Calculated properties

Crystal, Symmetry, System, Theory, Remark, Result
gas-phase dissociative ionization e⁻ + SnMe2Br2 → SnMeBr2⁺ + CH3 + 2 e⁻, -, -, r2SCAN-D4//ωB97X-D3(BJ), not checked against measurements, thermodynamic energy threshold E_thr at 0 K 10.19 eV
dissociative ionization of gaseous WF3Cl2 into WF3Cl + Cl⁺ + 2 e⁻ by electron impact, -, -, ωB97M-V//ωB97X-D3(BJ), not checked against measurements; a ground state's spin is unsure, thermodynamic energy threshold E_thr at 0 K 16.29 eV
amorphous SiO2 with 2.1 OSiMe3 and 2.1 OH per nm², -, "O atom (in O4Ru; bonded to Ru, and to C of the surface) of reacted RuO4 (turned into CH3O4Ru (with CH3 from the slab, on Si)), adsorption density 0.69 nm⁻²", r2SCAN on r2SCAN+rVV10 geometries, "one small patch, and a learned potential made the glass; the surface is metastable, as it has a lower form; other products may be lower", "ground-state Bader charge of O -0.90 e; O Bader charge (core-hole state, incl. hole charge) -0.59 e; adsorbate Bader electron gain in the core-hole state (overstates charge transfer) 0.30"
2H-WSe2, -, "bromine dopant on a selenium site, atoms exchanged with reservoirs of the pure elements", rev-vdW-DF2 with HSE06 band edges, not checked against measurements, "formation energy with the Fermi level at midgap 1.32 eV; energetically most favorable charge state, Fermi level halfway between VBM and CBM 1 e"
the gas-phase dissociative electron attachment e⁻ + WCp(NO) → W(NO)⁻ + Cp, -, -, PBE0-D3(BJ)//ωB97X-D3(BJ), not checked against measurements; a ground state's spin is unsure, thermodynamic energy threshold E_thr at 0 K 2.65 eV
reaction Ru(acac)3* + O* → Ru(acac)2* + CH3C(O)2CHC(CH3)O* on Ru(0001), -, acac: acetylacetonate, harmonic transition-state theory on RPBE//rev-vdW-DF2, "an adsorbed state has a lower form, perhaps behind a barrier; the saddle is only one stage's, and another may be higher; a lower minimum lies just before the saddle; DFT didn't follow the whole path", base-10 logarithm of the per-site forward rate constant in s⁻¹ at 200 °C and unit coverages -2.6; base-10 logarithm of the per-site forward rate constant in s⁻¹ at 300 °C and unit coverages 0.1; base-10 logarithm of the per-site forward rate constant in s⁻¹ at 400 °C and unit coverages 2.0
the reaction CH3O* → CH3* + O* on Cu(111), -, -, harmonic transition-state theory on rev-vdW-DF2, this method missed its lab check on barriers, "decadic logarithm of the forward rate coefficient in s⁻¹ at 200 °C -5.5; decadic logarithm of the forward rate coefficient in s⁻¹ at 300 °C -2.2; decadic logarithm of the forward rate coefficient in s⁻¹ at 400 °C 0.0; log10(k_rev/s⁻¹) at 300 °C, per site at unit coverages 2.5"
amorphous InGaZnO4 of low density (5.53 g/cm³), -, "O atom (bonded to 2 Ga and 2 Zn; 2.87 Å from the defect) at interstitial H (charge -1; as H on metal; nearest metals Ga at 1.7 Å, Zn at 1.8 Å, Zn at 2.1 Å, Zn at 3.3 Å and Ga at 3.7 Å)", DFT (r2SCAN), such values missed their lab check; a learned potential made the glass; usually not the lowest form at this charge; includes a lasting rearrangement of the glass, ¹⁷O QCC (C_Q) -3.14 MHz; quadrupole asymmetry parameter η 0.74
HfO2/SiO2 on Si(001) (model 2), -, O atom (bonded to 2 Si at 1.61 to 1.72 Å with an angle of 159°; 1.7 Å from the defect's centre; 0.1 Å into the amorphous SiO2 from the Si/SiO2 interface at the channel's upper face) at a Si dangling bond (backed by two Si and one O) (charge -1; 0.2 Å into the Si from the Si/SiO2 interface at the channel's upper face) in a stack, PBEsol ΔSCF on HSE06 geometries, atoms' shifts narrowly missed their lab check; one small model of the interface, "change in the same atom's O 1s binding energy on introducing the defect -0.94 eV; O 1s core-level shift in the initial-state approximation, with respect to the same atom in the absence of the defect -0.73 eV; ΔEB^final(O 1s), screening term only, vs. the same atom without the defect -0.21 eV"
amorphous Ga-Zn oxide (Ga:Zn = 1:2), -, "Zn atom (with a share of the trapped electrons; neighbours O at 2.00, 2.01 and 2.04 Å; nearest metal Ga at 2.36 Å; 4.55 Å from the defect) at interstitial H (charge -1; as a hydroxyl; nearest metals Ga at 2.3 Å, Ga at 2.5 Å, Ga at 2.6 Å, Zn at 3.1 Å and Zn at 3.1 Å)", DFT (r2SCAN), "such values missed their lab check; a learned potential made the glass; metals trap two of the electrons, and in HSE06 such forms are almost never as stable as charge +1", C_Q (e²qQ/h) of ⁶⁷Zn -24.0 MHz; quadrupole asymmetry parameter η 0.52
"BaTiO3 in the perovskite structure with 1 Ga and 1 F substituting for Ti and O, respectively, per 8 f.u.", -, "single-domain Cm phase, lowest-energy configuration sampled, clamped at its stress-free lattice, 0 K, pseudocubic axes ordered a ≤ b ≤ c", r2SCAN+rVV10 with PBEsol's Born charges and ε∞, "this method missed its lab check; seems to include a switch that may be irreversible; the cell is polar, so this may be a frozen ferroelectric's response", "εr along b between E = −1 and +1 MV/cm 181; induced dipole moment per unit volume along b at 1 MV/cm (dielectrically stiffer sense) 5.92 μC/cm²; energy storage density at 1 MV/cm along b, in the stiffer direction 2.63 J/cm³; b-axis polarization induced by a 1 MV/cm field of the softer polarity 25.95 μC/cm²; stored energy density at 1 MV/cm along the b axis for the softer field polarity 3.78 J/cm³"
MgO (rock salt), -, "(001) film clamped to the lattice of TiN, space group I4/mmm, pseudocubic axes a ≤ b, single domain at 0 K and fixed strain", DFT (LDA), "not checked against measurements; functionals give different space groups; r2SCAN+rVV10 misses the rise in permittivity seen in real (Be,Mg)O films", directionally averaged static relative permittivity εr 9.53; total (electronic + ionic) out-of-plane dielectric constant 9.17; a-axis static dielectric constant 9.71; static relative permittivity along the b axis 9.71; static dielectric constant along c 9.17
pseudomorphic Ta on clean TaC(100), -, -, rev-vdW-DF2, the same calculation in r2SCAN+rVV10 missed its lab check on wetting, "formation energy per atom of monolayer 1 relative to the unstrained bulk metal (negative = wetting) 0.74 eV; formation energy per atom of monolayer 2 relative to the unstrained bulk metal 0.01 eV; formation energy per atom of monolayer 3 relative to the unstrained bulk metal -0.24 eV; energy per unit area to cover the bare substrate with one monolayer taken from the bulk metal 1.19 J m⁻²; −E_ads per atom for the first monolayer, relative to free atoms (positive = bound) 7.52 eV"
La + Pt system (two neutral atoms in free space), -, energetically lowest electronic state obtained, scalar-relativistic r2SCAN, -, HOMO energy at 0.9 Å -2.58 eV; HOMO energy at 1 Å -1.97 eV; HOMO energy at 1.1 Å -2.20 eV; HOMO energy at 1.2 Å -2.40 eV; HOMO energy at 1.3 Å -2.49 eV; HOMO energy at 1.4 Å -2.48 eV
4H-SiC, "P63mc, No. 186", "indium dopant on a silicon site, 4H polytype, charge -1, on the Si site with 4 C at 1.89 to 1.90 Å, atom: C with 3 Si at 1.83 Å and 1 In at 2.12 Å, 2.1 Å from the defect", r2SCAN ΔSCF, such values missed their lab check, C 1s BE shift referenced to the same crystallographic site in the pristine host -1.07 eV; C 1s core-level binding energy shift relative to the average over C sites in the perfect crystal -1.04 eV; C 1s initial-state CLS vs. the equivalent site in defect-free bulk -0.96 eV; final-state term of the C 1s CLS (referenced to the equivalent site in the defect-free bulk) -0.11 eV
bare Co(0001), -, "ordered monolayer of the phosphonic acid C4H11O3P (R-PO(OH)2 → RPO3H* + ½ H2, R = butyl), 4.76 molecules per nm², 1 per cell", rev-vdW-DF2, this kind of calculation missed its lab check; such tilts were far too large, polar angle of the tail axis measured from the substrate normal 19 degrees